First-principles data

crystal; space group; functional; remark; magnetic moment per atom [μ_B/atom]
KLaP2S6; P21/c, #14; r²SCAN+rVV10; -; 0.00
Chevrel-phase YbMo6S8; -; r2SCAN; the magnetic order is undecided; 0.04
Hf2MoC2N; P63/mmc; r2SCAN; -; 0.00
Sn2MoS2; P-6m2, #187; vdW-DF-cx; -; 0.00
InSb3O6; Pbca, #61; r²SCAN+rVV10; -; 0.00
Hf3Be2C4; C2/c; r2SCAN; -; 0.00
Ba3WO6; C2/c; r²SCAN+U; -; 0.00
BiInSe2; R-3m, #166; HSE06; -; 0.00
Ni2(PO4)F; P21/c, #14; r²SCAN+U; -; 0.00
TlGe2BO6; I41/a; r2SCAN; -; 0.00
Hf2O; P42/mnm, #136; r2SCAN; -; 0.00
CaBi3O6; R-3; r2SCAN; -; 0.00
ordered PtHg0.25Zn0.75; P4/mmm, #123; r2SCAN; -; 0.00
Ag3Cd3In; I4mm, #107; r2SCAN; -; 0.00
BiAl4Sn3P4S20Br; P1; r²SCAN+rVV10; -; 0.00
ordered NaInSb3.5As0.5; P21/m, #11; HSEsol; -; 0.00
FeNi6Zn; Fm-3m, #225; r2SCAN; -; 0.83
Ca2Hf5O12; C2; HSE06; -; 0.00
NaAg3Sc4S8; R-3m; HSEsol; -; 0.00
Na2Zn3Ge3P4S4; P-4, #81; HSE06; -; 0.00
LiBaYMgCd2Sb4; P21/m; r2SCAN; -; 0.00
Ba3Ge4Si2; P31m; r2SCAN; -; 0.00
Sn23O44; C2/m; r2SCAN; -; 0.00
LaTiSbO6; P312, #149; r²SCAN+U; -; 0.00
B1 TiC; -; r2SCAN; -; 0.00
ScAlTeO6; P312, #149; r2SCAN; -; 0.00
ordered Mg1.5Cd0.5Zn2Si3As6S; R3, #146; r²SCANh; -; 0.00
TiNb2Sn; P42/mmc, #131; r2SCAN; -; 0.32
MgGeTe2; P3m1, #156; r²SCANh; -; 0.00
Gd4Ga2O9; P21/c; r2SCAN; the magnetic order is undecided; 0.00
Li5Au3Ti4O12; C2/m, #12; HSE06; -; 0.00
LuVWO6; Pna21, #33; r²SCAN+U; -; 0.22